DFT results

BaRaPb2F8 [#123] was studied in PET-MAD-S 1.6 (machine-learned potential), where its polycrystalline transverse sound velocity equals 1.858 km/s and its Debye temperature from elastic constants equals 232.5 K.

Within PBEsol+DMFT, Mn2PtGe [#123] (uniaxial [100] strain of -3.6%, laterally clamped) is found to have a largest paramagnetic-state d-shell local moment at long times of 3.393 μ_B and a largest equal-time local magnetic moment of any d shell of 3.582 μ_B.

Within PBEsol, BaCu2Sn [#166] (fixed BaAu2Sn cell) is found to have a computed Eg of 0.0 eV.

SrCu2GaSn [#44] was studied in r2SCAN, where its Debye temperature from elastic constants equals 266.6 K.

L21 TiRu2Ge (+5.4% shear, axes [110] and [001]) was studied in PBEsol, where its lowest optical phonon frequency at Γ (imaginary shown as negative) equals 184.1 cm^-1.

CSi3 [#10] was studied in r2SCAN, where its C-site bond length averaged over the 4 nearest neighbours equals 1.835 Å.

RbCsMgBrCl3 [#107] was studied in PBEsol (remark: without LO-TO splitting), where its maximum zone-center phonon frequency (no LO-TO splitting) equals 258 cm^-1.

LaInS2 [#194] was studied in PBEsol, where its reciprocal of the direction-averaged inverse hole effective mass equals 0.371 m0, its G_VRH equals 18.19 GPa, its Hill Young's modulus EH equals 47.88 GPa, its elastic constant C11 equals 67.04 GPa and its elastic constant C12 equals 32.05 GPa.